HSE gives Taᵢ in cubic gallium(III) arsenide (charge +2, spin 3/2, about Td symmetry, nucleus: Ga with 4 As at 2.37 to 2.54 Å and 1 Ta at 2.68 Å, 2.68 Å from the atom with the most spin, mean of 4 alike) (remark: the isotropic part lacks core polarization) a ⁶⁹Ga A-tensor eigenvalue of least magnitude of -20.9 MHz, a gallium-69 hyperfine parameter along the principal axis of second-strongest coupling of -29.5 MHz and a ⁶⁹Ga principal hyperfine coupling constant (largest in magnitude) of -29.5 MHz.
optB88-vdW//rev-vdW-DF2 gives Mo(acac)3 adsorbed on Mo(110) precovered with 24.0 B per nm² (1.75 nm² cell, acac: acetylacetonate) (remark: the same calculation in rev-vdW-DF2 missed its lab check on clean surfaces; the search may have missed a lower arrangement of the layer; it binds differently on the clean surface) a weakening of adsorption relative to the clean surface (positive if weaker) of 4.19 eV.
transition-state theory on r²SCAN+rVV10 predicts that the etch step (*O)3Si(OH) + H2O(g) → (*O)2Si(OH)2 + *OH (H2O breaking the Si-O back bond, with a neighbouring group of the surface as the proton's relay) on α-cristobalite SiO2(101) with 4.9 NH2 per nm² (1.63 nm² cell) (remark: this method missed its lab check on barriers; a higher saddle may lie on the way; the surface is metastable, as it has a lower form) has a log10 of the rate of passage through the TS in s⁻¹ per free site from the gas-phase reactant at 1 Torr and 25 °C of -17.5, a log10 of the rate of passage through the TS in s⁻¹ per free site from the gas-phase reactant at 1 Torr and 250 °C of -9.2, a log10 of the rate of passage through the TS in s⁻¹ per free site from the gas-phase reactant at 1 Torr and 600 °C of -4.7, a log₁₀ of the surface reaction rate constant k (s⁻¹) from the adsorbed state at 25 °C of -15.2, a log₁₀ of the surface reaction rate constant k (s⁻¹) from the adsorbed state at 250 °C of -3.2 and a log₁₀ of the surface reaction rate constant k (s⁻¹) from the adsorbed state at 600 °C of 3.2.
rev-vdW-DF2 predicts that the reaction Si2H6* → SiH3SiH2* + H* on Ni/Si-terminated NiSi(111) precovered with 1.7 CH2CHCH2 per nm² (1.16 nm² cell) (remark: this method missed its lab check on clean surfaces' barriers; an adsorbed state may be short-lived; it may split as it lands) has an activation energy from the adsorbed reactant of 0.06 eV.
HSE gives Ga_Ti in rutile (titania) (spin state with total moment 2 μB for defect charge +1 and 1 μB for defect charge 0) (remark: depends on the cell's size; from an extrapolated curve; such values missed their lab check) an E_rel (q = +1, from the q = 0 geometry) of 1.15 eV and a S (q = +1, from the q = 0 geometry) of 34.
RPBE//rev-vdW-DF2 gives the dissociation step Rh(CH₂CHCH₂)₃(ad) → Rh(CH₂CHCH₂)₂(ad) + CH₂CHCH₂(ad) on Rh(111) precovered with 1.9 × 10¹⁴ CH₂CHCH₂/cm² (A = 1.57 nm²) (remark: the barrier may be far too high, as the path may not begin at the reactant's lowest pose; any barrier to entering the layer is left out; DFT didn't follow the whole path) a TS energy vs. gas-phase reactant of 1.20 eV.
DD-PBE0 on HSE06 geometries gives Si_Hf-Y_Hf in hafnon (hafnium orthosilicate) (spin-1/2 center with charge 0, near-Cs symmetry) (remark: a lower, rearranged state exists) a sum of Hf atomic spin populations of 0.00 electrons, a sum of O atomic spin populations of 1.01 electrons, a sum of Si atomic spin populations of -0.01 electrons and a sum of Y atomic spin populations of 0.00 electrons.
r²SCAN on r²SCAN+rVV10 geometries predicts that the O interstitial at the 180° domain wall on (100) in polar orthorhombic (Pca21) Hf₀.₅Zr₀.₅O₂ (opposite tetragonal pattern on the two sides of the wall, polar layers matched, alternating cation layers along c, in the -2 charge state, at (0, 0, 0.5) of the non-polar parent cell, 51 Å² wall area per defect) (remark: not checked against measurements; the extra O can hold its layer partly reversed; the wall slides freely from some places; uncorrected for its images' field, which can attract the wall) has a defect-to-DW binding energy (positive means attraction) of 0.376 eV.
a collision-limit estimate on PBE0-D3(BJ) gives the gas-phase reaction Pt(PF3)3 → Pt(PF3)2 + PF3 (remark: not checked against measurements) a log10 of an upper bound on the high-pressure rate constant in s⁻¹ at 200 °C of 3.8, a log10 of an upper bound on the high-pressure rate constant in s⁻¹ at 300 °C of 6.5 and a log10 of an upper bound on the high-pressure rate constant in s⁻¹ at 400 °C of 8.4.
HISS gives O interstitial near the Al₂O₃–Si(001) interface (0.6 Å into the Si from interface 2, the lower (001) face of Si against Al2O3, bonded to 2 Si at charge 0, bonded to 2 Al at charge -2, Fermi level at the VBM of Si, against O2 molecules) (remark: one site in one model; not converged with the cell's size; its depth differs with its charge; not checked against measurements) a formation energy (q = -2) of -0.69 eV.
HSE06-D3(BJ)//r²SCAN+rVV10 with a CCSD(T) cluster correction predicts that the etch step (*Si)SiF3 + Cl(g) → *Si• + SiClF3(g) (Cl• breaking the last Si-Si back bond; once the site has reacted with 2 F2) on Si(110) whose top-layer Si atoms each carry one F (cell area 1.25 nm²) (remark: not checked against measurements; without the halogen atom's spin-orbit coupling) has an E_ads before reaction (negative = bound) of -0.10 eV.
r²SCAN with a full core hole predicts that an O atom (of a hydroxyl; neighbours In at 2.19 Å (which has 6 O), In at 2.20 Å (6 O), In at 2.32 Å (5 O); H at 1.005 Å; 1.01 Å from the defect) at interstitial H (charge +1; as a hydroxyl; nearest metals Ga at 2.6 Å, Zn at 2.6 Å, In at 2.7 Å, In at 2.7 Å and In at 2.7 Å) in amorphous In-Ga-Zn-O (In:Ga:Zn = 2:3:1) (remark: such values missed their lab check; a learned potential made the glass; the structure isn't a minimum in HSE06; includes a lasting rearrangement of the glass) has a change in oxygen K-edge X-ray absorption onset energy from that of the same atom without the defect of 1.73 eV and an O K-edge NEXAFS centroid shift referenced to the same atom without the defect of 0.86 eV.
TASK gives a C vacancy with added 4 H near the interface of nitrided SiO2 on the polar faces of 4H-SiC (interface 1, nitrided SiO₂ against the Si face ((0001)) of 4H-SiC, 3.8 Å into the 4H-SiC) (remark: one site in one model; the same calculation in HSE06 missed its lab check) a defect level (+2/0) above EV of 4H-SiC of 0.27 eV.
RPBE//rev-vdW-DF2 gives NO* → N* + O* on Al/Ru-terminated RuAl(110) (remark: not checked against measurements) a ΔE_rxn (species adsorbed separately) of -1.61 eV.
LAK on r²SCAN geometries gives an O atom (bonded to 1 In and 2 Ga; 3.73 Å from the defect) at an O vacancy with one H 3.7 Å away (charge -1; as H on metal; the missing O was bonded to 1 In and 2 Zn; the metals nearest to the vacant site are In at 1.7 Å, Zn at 1.8 Å, Zn at 1.9 Å, Zn at 2.5 Å and Zn at 3.2 Å) in amorphous InGaZnO4 of low density (5.24 g/cm³) (remark: such values missed their lab check; a learned potential made the glass; metals trap two of the electrons, and in HSE06 such forms are almost never as stable as charge +1) a C_Q (e²qQ/h) of ¹⁷O of -4.88 MHz.
PBEsol ΔSCF on r²SCAN geometries gives a Zr atom (bonded to 7 O at 2.04 to 2.49 Å; 2.9 Å from the defect's centre; 2.4 Å into the orthorhombic Hf0.5Zr0.5O2 from the electrode's outer plane that the polarization points towards) at a W vacancy (in the electrode's outer plane that the polarization points towards) in a stack of W(001)/o-Hf₀.₅Zr₀.₅O₂/W(001) capacitor with an excess of 6.0 O/nm² (remark: atoms' shifts narrowly missed their lab check; one small model of the interface; the stack has a lower, rebuilt form; includes a wider rearrangement of the stack; atoms move off their sites; without the defect, a final state screened by an electron from the metal, up to 1 eV under the poorly screened one; a final state screened by an electron from the metal, up to 1 eV under the poorly screened one) a Zr 3d BE shift vs. the same atom without the defect of 0.65 eV, a ΔEB^initial(Zr 3d) vs. the same atom without the defect of 0.85 eV and a final-state contribution to the Zr 3d core-level shift relative to the same atom without the defect of -0.20 eV.
PBEsol on HSE06 geometries gives Zr_Hf-Oᵢ in ferroelectric orthorhombic hafnium dioxide (charge -1, spin 1/2, about C1 symmetry, nucleus: O with 1 O at 2.00 Å and 4 Hf at 2.07 to 2.88 Å, part of the defect and with the most spin) (remark: this charge is never the stable one; the electron may be partly the host's own) an isotropic hyperfine interaction with the oxygen-17 nucleus of -41.6 MHz, an electron–nuclear dipolar coupling constant T for ¹⁷O (A∥ = A_iso + 2T) of -76.3 MHz, a ¹⁷O nuclear quadrupole coupling e²Qq/h of -6.75 MHz and a Voronoi spin population of the atom of 0.475 electrons.
G0W0@ωB97X-D3(BJ)//ωB97X-D3(BJ) gives gaseous NbF2 (name: niobium difluoride) (remark: not checked against measurements) an electron binding energy of occupied level 7, numbered downward from the highest with degenerate levels taken together of 36.0 eV.
PBE0-D3(BJ)/SMD//B3LYP-D4 predicts that the aqueous cleavage of the B-O bond of [BF3-OSiH3]⁻ (a cluster model of borosilicate glass) by OH⁻ (3 further explicit waters, etchant at 1 mol/L, direct path with no adduct) (remark: this method missed its lab check; the change with temperature is unreliable; continuum solvation is poor at so high a charge) has a common logarithm of the transition-state theory (TST) rate per bond per second in 1 molar etchant at 80 °C of -17.8.
LDA on r²SCAN+rVV10 geometries gives a ferroelectric o-phase (Pca21) HfO₂ (001) layer between two grounded C-terminated TaC (111) contacts (8 cation planes thick, rock-salt TaC strained to fit the film, single domain, polarization counted from cubic fluorite) (remark: the same calculation in HSE06 missed its lab check; an electrode reconstructed; an interface reacted) a conduction-band offset from the electrode Fermi level (P toward the interface) of 3.03 eV and a hole barrier Φh at the interface with positive bound polarization charge of 1.40 eV.
HSE06 ΔSCF on r²SCAN+rVV10 geometries gives a C atom (bonded to 3 H and C) of intact adsorbed EtSH on bare α-Al2O3(1-102) (coverage 0.82 per nm²) (remark: not checked against measurements; at best metastable, as a reacted form is lower) a binding-energy shift of the C 1s photoelectron peak relative to C attached to 3 H and one C in gaseous ethanethiol of -0.32 eV.
ωB97M-V/SMD//B3LYP-D4 predicts that the fourth transition state in the aqueous cleavage of the Hf-O bond of HfF3-OSi(OH)3 (a cluster model of a silicate of Hf) by H3PO4 (3 further explicit waters, etchant at 1 mol/L, a path on which the metal first binds the new group; at this point: Hf-O breaks) has a WBI(Hf–O_leaving) of 0.11, an IAO partial charge of the central Hf of 1.88 e and an intrinsic atomic orbital (IAO) charge of the departing oxygen of -0.87 e.
r²SCAN+rVV10 predicts that rock-salt MgO with 2 Sc for Mg and 2 N for O in 16 formula units (lowest arrangement found, stress-free, space group Fmmm) (remark: not checked against measurements) has a nitrogen character of the valence-band-edge states of 0.59, an oxygen character of the valence-band-edge states of 0.28, a scandium character of the valence-band-edge states of 0.09, a Sc weight at the conduction band minimum (CBM) of 0.78, an O weight at the conduction band minimum (CBM) of 0.09 and a Mg weight at the conduction band minimum (CBM) of 0.07.
LC-ωPBE-D3(BJ)/SMD//B3LYP-D4 gives OH⁻ attack, with N(CH₃)₄⁺ present, on the B-O bond of the BSG cluster BF₂-OSi(OH)₃ in water (with 3 extra water molecules treated explicitly, 1 mol L⁻¹ preassembled etchant, via an associative pathway) (remark: this method missed its lab check; no saddle was found, so a constrained structure stands in for it; in ωB97M-V/SMD it lies below a neighboring minimum, so is no barrier from that side) a G(TS1) − ΣG(isolated reactants) at 25 °C (B–O bond formation and 2 H transfers) of -24.1 kJ mol⁻¹.
harmonic transition-state theory on r²SCAN+rVV10//rev-vdW-DF2 gives the reaction AlH(CH3)2I* → AlH(CH3)I* + CH3* on Al/Cu-terminated η2-CuAl(001) (axes b < c < a) (remark: the same calculation in rev-vdW-DF2 missed its lab check on barriers; the saddle is mainly another motion than the bond's breaking) a log10 k_fwd (s⁻¹) at 200 °C of 3.6, a log10 k_fwd (s⁻¹) at 300 °C of 5.0, a log10 k_fwd (s⁻¹) at 400 °C of 6.0 and a log10 of the backward rate constant in site⁻¹ s⁻¹ at 300 °C and unit coverages of 1.4.
r²SCAN gives La_Hf in hafnium zirconate [No. 7] (spin state with total moment 3 μB for defect charge +2 and 2 μB for defect charge +1) (remark: the same atoms are lower as another defect; the spin is unsure; one charge would lose its carrier to a band) a total mass-weighted distortion ΔQ (+2/+1) of 2.36 amu^½ Å and a largest single-atom relaxation between charge states +2 and +1 of 0.14 Å.
r²SCAN gives an additional iridium atom in the amorphous Ga₂O₃ matrix (defect charge +2, ensemble average over cells) (remark: not checked against measurements; a learned potential made the glass; charge or spin leaves the guest in some cells; a lower path may be missing; the glass settles at the lowest site, which raises the barrier) an effective migration barrier over 10 Å, measured from the lowest site of 4.07 eV.
rev-vdW-DF2 gives the reaction Co(Me-amd)2* → Co(CH3NC(CH2)NCH3)(Me-amd)* + H* on Si-terminated CoSi2(111) precovered with 8.1 Cl per nm² (1.49 nm² cell, Me-amd: N,N'-dimethylacetamidinate) (remark: the surface itself rearranges) a breaking C-H bond distance at the TS of 1.89 Å, an imaginary frequency of the transition state (magnitude, rigid slab) of 358 1/cm, a net Bader charge on the adsorbate in the activated complex of 0.13 e and a ΔZPE‡ (forward) of -0.15 eV.
r²SCAN predicts that an O atom (bonded to 1 Ga and 2 Zn; 3.26 Å from the defect) at an O vacancy (charge +2; the missing O was bonded to 1 In and 2 Zn; nearest metals Zn at 1.9 Å, Zn at 2.2 Å, Zn at 2.6 Å, In at 3.0 Å and In at 3.4 Å) in amorphous In-Ga-Zn-O (In:Ga:Zn = 1:1:4) (remark: not checked against measurements; a learned potential made the glass; without the cell's charged background, about 0.2 eV higher per unit of positive charge; with the core hole its sign may differ) has an initial-state O 1s binding energy relative to the average for oxygen in the defect-free film of -0.68 eV and an O 1s BE shift (initial state only, same atom, defective minus pristine) of -0.40 eV.
r²SCAN+rVV10 predicts that a lone Ag adatom on 3% biaxially compressed Ta(110) has a nearest-neighbour distance to Ta at the preferred adsorption site of 2.75 Å, a vertical distance above the outermost atom of the clean surface, at the minimum-energy site of 2.18 Å, a Bader partial charge at the energetically preferred site of -0.38 e and an abs(μ_spin) on the adatom (Hirshfeld, lowest site) of 0.00 μB.
r²SCAN gives a Ga atom (bonded to 5 O at 1.85 to 2.08 Å) in amorphous In-Ga-Zn oxide (In:Ga:Zn = 3:2:1) (defect-free, quenched sample 4) (remark: such values missed their lab check; a learned potential made the glass) a quadrupole interaction constant C_Q of the ⁷¹Ga nucleus of -27.2 MHz and a quadrupolar asymmetry of 0.76.
ωB97M-V//r²SCAN+rVV10 gives the reaction CaCl2(TMEDA)* + 2 H* (on O) → Ca vacancy holding 2 H + CaCl2(TMEDA)(g) (TMEDA = tetramethylethylenediamine) at a top Ca atom (originally bonded to 5 O) on bare CaO(100) (1.37 nm² cell) (remark: not checked against measurements; a state may be metastable) an etch product desorption energy of 3.36 eV.